Computed values

| Compound | System | Functional | Remark | log10 of the site-normalised net rate (s⁻¹) at 150 °C, parallel reactions not considered | log10 of the site-normalised net rate (s⁻¹) at 250 °C, parallel reactions not considered | log10 of the site-normalised net rate (s⁻¹) at 350 °C, parallel reactions not considered |
|---|---|---|---|---|---|---|
| Ru(0001) (clean surface) | reaction RuO4 → RuO3* + O* at a full inhibitor layer of ethanol (bound by EtOH → C2H5O* + ½ H2; 5.7 per nm²), at a gas pressure of 10 Pa, in a 1.57 nm² simulation cell | transition-state theory on r2SCAN+rVV10 | not checked against measurements; a higher saddle may lie on the way; from a constrained structure, not a true saddle; the adsorbed precursor is ionized, so this holds only at about one per cell; the inhibitors move aside, over an unknown barrier; with estimated vibrations | 4.3 | 4.3 | 4.2 |